r2SCAN predicts that an In atom (bonded to 5 O; 3.31 Å from the defect) at an O vacancy (charge +2; the missing O was bonded to 1 In and 2 Ga; nearest metals In at 2.1 Å, Ga at 2.6 Å, Ga at 2.6 Å, In at 3.3 Å and Zn at 3.4 Å) in low-density a-InGaZnO<sub>4</sub> (ρ = 5.53 g/cm³) (remark: not checked against measurements; a learned potential made the glass; without the cell's charged background, about 0.2 eV higher per unit of positive charge; with the core hole its sign may differ) has an In 1s binding energy shift in the initial-state approximation, relative to the In mean in the pristine film of 0.42 eV and an initial-state In 1s core-level binding energy shift relative to the same atom in the defect-free structure of 0.02 eV.